DFT-LDA run on Al3Fe2 (P-3m1, No. 164) (remark: not the ground state; doubtful) finished: bulk modulus K = 88 GPa
PET-OMat-S (machine-learned potential) run on Ni2La3Ge2 (Immm, No. 71) finished: bulk modulus K = 63 GPa
SevenNet-0 (machine-learned potential) run on Hf2Sn (P63/mmc) finished: bulk modulus K = 111 GPa
DFT (PBEsol) run on AgIn3As2S2 (P-4m2) finished: bulk modulus K = 60 GPa
SevenNet-l3i5 (machine-learned potential) run on Pb3Hg3S2Se4 (Cm) finished: bulk modulus K = 25 GPa
PET-OMat-S (machine-learned potential) run on Zn4FePt5 (P4/mmm, No. 123) finished: bulk modulus K = 176 GPa
DFT (PBEsol) run on SnAuSb (F-43m, No. 216) finished: bulk modulus K = 79 GPa
DFT (r2SCAN) run on ZnSiSbAs (I212121, No. 24) finished: bulk modulus K = 66 GPa